DFT results

Within DFT-r2SCAN, the Cd_Ge defect (6-fold site) in Al6Ge5 [No. 167] (1 in every 20 substituted) is found to have a unit-cell edge length a of 11.41 Å, a unit-cell edge length c of 11.81 Å, an average distance from the dopant site to its 6 nearest neighbors of 2.681 Å and a ΔV/V (per-atom volumes) of 0.737 %.
Within PBEsol+DMFT, CrPt3 [No. 194] is found to have a largest local d moment surviving at long times in the paramagnet of 3.549 μ_B and a largest equal-time local magnetic moment of any d shell of 3.792 μ_B.
A two-dimensional crystal of ZrP2O6F2 was studied in HISS, where its electron affinity (EA) equals 2.85 eV.
Within HISS, a (110)-oriented surface of half-Heusler MgPdSb (t_film = 11.1 Å) is found to have a calculated energy band gap of 0.00 eV.